Computed values

r²SCAN+rVV10 run on orthorhombic RhCaBa2 (space group #71) finished: nearest-neighbour bond length d(Ca–Rh) = 2.85 Å, nearest-neighbour bond length d(Ba–Rh) = 3.00 Å
r²SCAN+rVV10 run on orthorhombic CaSbAs (space group #63) finished: EFG V_zz (Ca) = -0.34 ×10²¹ V/m², η_Q(Ca) = 0.57, Ca quadrupolar coupling magnitude = 0.331 MHz, highest-frequency Ca NQR line = 0.068 MHz, EFG V_zz (Sb) = -37.9 ×10²¹ V/m², η_Q(Sb) = 0.01
DFT (r2SCAN) run on tetragonal Zn3CuCa2Ge4 (space group #115) finished: D(E_F) = 0.24 per eV per atom
r²SCAN+rVV10 run on monoclinic CaAgCsCl4 (space group #11) finished: convex hull distance ΔE_hull = 77 meV atom⁻¹, cohesive energy E_c = 3.67 eV per atom, density ρ = 3.44 g cm⁻³
DFT (r2SCAN) run on orthorhombic Ti4ScN6 (space group #63) finished: unscreened intraband plasma energy = 2.55 eV, minimum unscreened ħω_p over polarizations = 1.19 eV, lowest plasmon energy ħω_pl = 12.47 eV, solar absorptance at zero transmittance = 65 %, T_vis of a 10 nm film = 56 %, hyperbolic spectral bandwidth Δ(ħω) = 0.36 eV
r²SCAN+rVV10 run on monoclinic Cs8I4Br3 (space group #12) finished: mean Bader atomic volume of cesium = 45.7 Å3, mean Bader atomic volume of iodine = 62.8 Å3, mean Bader atomic volume of bromine = 52.3 Å3
DFT (r2SCAN) run on orthorhombic Al4IrCoY2 (space group #38) finished: Al 3p orbital occupancy per atom = 2.2, occupied Al 3p band centre relative to E_F = -2.94 eV
DFT (r2SCAN) run on hexagonal Pd12Ba2Si7 (space group #174) finished: D(E_F) = 0.41 per eV per atom